According to HSE06+D3, Ca1 I4 Sr1 [P2/m] has a computed bandgap of 4.7 eV.